DFT results

crystal & space group & system & theory & remark & result \\
\hline
KNaBeGeCl$_{6}$ & R3 & - & PBEsol & doubtful & volume 27 Å³/atom \\
Mg$_{4}$TiPt$_{5}$ & P4/mmm & (110) face, 8.3 Å slab & PET-OMAD-S (machine-learned potential) & - & surface energy 1.5 J/m2 \\
Ta4Mo & - & (100) film, about 11 Å thick ({210} on the underlying cubic axes) & HISS & - & density of states within about 0.2 eV of the Fermi level 0.735 states/eV per atom \\
Nb$_{4}$Au & C2/m & - & LDA & - & density of states within about 0.2 eV of the Fermi level 0.923 states/eV per atom \\
Pd$_{4}$NiIn$_{5}$ & P4/mmm & (110) face, 9.1 Å slab & PBEsol & - & work function 4.6 eV \\
Ag$_{2}$HgBr$_{4}$ & I$\bar{4}$ & - & PBEsol0 & - & shear modulus (Hill average) 4.17 GPa; Young's modulus (Hill average) 11.24 GPa; elastic constant C11 16.06 GPa; elastic constant C12 12.69 GPa; elastic constant C13 10.04 GPa; elastic constant C33 13.62 GPa \\
stannite-type Cu2ZnGeS4 & - & Si at the Zn position (SiZn), substitution level 1/4 & HSE06 & doubtful & net spin moment of the cell 0.000 μB \\
SrAg$_{2}$GaSn & Imm2 & (010) face, 9.0 Å slab & PBEsol & - & density of states within about 0.2 eV of the Fermi level 0.609 states/eV per atom \\